Calculations on a C atom (bonded to 3 H and N; one of 4 alike) of intact adsorbed SiMe2(NMe2)2 on clean α-Al2O3(0001) (0.73 nm⁻² coverage) with PBEsol ΔSCF on r2SCAN+rVV10 geometries (remark: not checked against measurements; at best metastable, as a reacted form is lower) yield a C 1s CLS (ref.: C bonded to 3 H and 1 N in BDMADMS gas) of 0.37 eV.
With PBEsol ΔSCF on r2SCAN+rVV10 geometries, we obtain for a C atom (in C2H5O; bonded to 2 H, O and C) of reacted Si(OEt)4 (split into C6H15O3Si (on W) and C2H5O (on W)) on clean W(110) surface (0.88 nm⁻² coverage) (remark: not checked against measurements; other products may be lower) a core-level C 1s binding-energy shift (relative to C bonded to 2 H, O and C in gaseous Si(OEt)4, after adding the adsorbate-free surface's work function) of -0.77 eV.
Calculations on a C atom (in a molecule with no bond to the surface; bonded to 3 H and C) of intact adsorbed MeCHO on hydroxylated α-cristobalite SiO2(101) (single silanols, 4.9 OH/nm²) (0.61 nm⁻² coverage) with PBEsol ΔSCF on r2SCAN+rVV10 geometries (remark: not checked against measurements; at best metastable, as a reacted form is lower) yield a core-level C 1s binding-energy shift (relative to C bonded to 3 H and C in gaseous MeCHO) of -0.09 eV.
Calculations on a C atom (in CH3AlCl; bonded to 3 H and Al) of reacted AlMeCl2 (split into CH3AlCl (on Ru) and Cl (on Ru)) on clean Ru(0001) surface (0.99 nm⁻² coverage) with PBEsol ΔSCF on r2SCAN+rVV10 geometries (remark: not checked against measurements; other products may be lower) yield a core-level C 1s binding-energy shift (relative to C bonded to 3 H and Al in gaseous AlMeCl2, after adding the adsorbate-free surface's work function) of -2.25 eV.